Computed values

formula & space group & system & functional & remark & result \\
\hline
Si3N4 & - & Si PKA, β-Si3N4 type, single 22.6 eV recoil event from a site 4-fold coordinated by N, 182-atom simulation cell at 0 K, initial velocity ≈3° from one atom-to-neighbor bond vector, 3° from head-on with a bonded atom and 90° from the c-axis, N lying 1.7 Å along the initial line of flight and 0.1 Å off it & PBEsol on r2SCAN geometries & not checked against measurements & trajectory maximum of E_pot − E_pot(perfect crystal) 15.45 eV \\
SiC & F-43m & C PKA, PKA coordinated by 4 Si, 184-atom supercell, 0 K, recoil about 3° off [110] and 33° from the direction to a bonded neighbor, impact parameter 0.2 Å with the C atom 3.1 Å ahead, single trajectory, PKA energy 24.8 eV & r2SCAN molecular dynamics & - & potential energy relative to the perfect crystal at 23.71 fs 17.56 eV; potential energy relative to the perfect crystal at 35.97 fs 19.23 eV; potential energy relative to the perfect crystal at 54.97 fs 19.97 eV; potential energy relative to the perfect crystal at 81.02 fs 17.83 eV; potential energy relative to the perfect crystal at 121.04 fs 16.73 eV; potential energy relative to the perfect crystal at 181.61 fs 15.22 eV \\
HfO2 & - & O PKA, monoclinic baddeleyite structure, axes a < b < c, β = 99°, bonded to 3 Hf, 192-atom cell at 0 K, kicked along [0.79 -1 0.68], 33° from pointing at a bonded neighbour, on a line that passes 1.0 Å from the O atom 2.6 Å ahead, one trajectory after a recoil of 29.7 eV & DFT (r2SCAN) & not checked against measurements & trajectory maximum of E_pot − E_pot(perfect crystal) 20.63 eV \\
Si & Fd-3m & recoiling Si atom, bonded to 4 Si, 144-atom cell at 0 K, kicked along [0.77 -1 0.16], 43° from pointing at a bonded neighbour, on a line that passes 0.7 Å from the Si atom 3.8 Å ahead, one trajectory after a recoil of 14.3 eV & HSE06 on r2SCAN geometries & not checked against measurements & trajectory maximum of E_pot − E_pot(perfect crystal) 12.57 eV \\